1. amorphous In-Zn oxide (In:Zn = 1:3), O atom (bonded to 1 In and 3 Zn; 3.33 Å from the defect) at an O vacancy holding one H (charge +1; as H on metal; the missing O was bonded to 4 Zn; nearest metals Zn at 1.7 Å, Zn at 2.0 Å, Zn at 2.4 Å, Zn at 2.6 Å and Zn at 3.4 Å): r2SCAN (remark: such values missed their lab check; a learned potential made the glass; includes a lasting rearrangement of the glass) ¹⁷O NMR quadrupolar coupling parameter C_Q 2.65 MHz, EFG asymmetry parameter η 0.29